First-principles data

At the r²SCAN+rVV10 level, a-In13Ge15Se72 (remark: a learned potential made the glass; its conductivities tend to be high) shows a Cahill-Pohl minimum thermal conductivity at 300 K of 0.27 W/(m K), a Cahill-Pohl minimum thermal conductivity at high temperature of 0.28 W/(m K), a longitudinal speed of sound of 2.30 km/s and a transverse speed of sound of 1.23 km/s.

At the r²SCAN+rVV10 level, amorphous C70Si19H11 at 2.460 g/cm³ (remark: a learned potential made the glass) shows a Cahill-Pohl minimum thermal conductivity at 300 K of 1.7 W/(m K), a Cahill-Pohl minimum thermal conductivity at high temperature of 2.8 W/(m K), a longitudinal speed of sound of 10.5 km/s and a transverse speed of sound of 6.06 km/s.

At the r²SCAN+rVV10 level, a-Si8Te14Se78 (remark: a learned potential made the glass; its conductivities tend to be high) shows a Cahill-Pohl minimum thermal conductivity at 300 K of 0.23 W/(m K), a Cahill-Pohl minimum thermal conductivity at high temperature of 0.23 W/(m K), a longitudinal speed of sound of 2.02 km/s and a transverse speed of sound of 1.06 km/s.

According to r²SCAN+rVV10, a-In0.45Sn0.4W0.15O1.93 (remark: a learned potential made the glass) has a Cahill-Pohl minimum thermal conductivity at 300 K of 0.85 W/(m K), a Cahill-Pohl minimum thermal conductivity at high temperature of 0.93 W/(m K), a longitudinal speed of sound of 4.62 km/s and a transverse speed of sound of 2.35 km/s.